{"compound": "W-for-Al substitution at the Σ9 (221)[1-10] STGB of CsCl-type RuAl", "system": "Al substitutional site, 2.6 Å off the boundary plane, 1 solute/0.80 nm²", "method": "DFT (r2SCAN)", "remark": "not checked against measurements", "segregation energy from a substitutional site in bulk RuAl (negative if bound) [eV]": 0.40}